DFT results

[r2SCAN] MnRu2Co3 (C2/m, No. 12), keeping the MnFe2Co3 lattice: density of states within about 0.2 eV of the Fermi energy = 0.893 states/eV per atom, spin polarization near EF = -5.42 %, largest atomic spin magnetic moment = 3.234 μ_B
[PBEsol] GdZnAsO (P4/nmm): E_f = -1.9 eV atom⁻¹
[r2SCAN] LuScC3N6 (Cm, No. 8): theoretical smallest valence-to-conduction band gap at the same k-point = 2.601 eV
[MACE-MPA-0+D3(BJ) (machine-learned potential)] As2S3 (P-1, No. 2), (001) in-plane biaxial strain of +2%: ΔE vs. the undeformed cell = 2.923 meV per atom, direction-averaged in-plane stress σip (positive for tension) = 0.944 GPa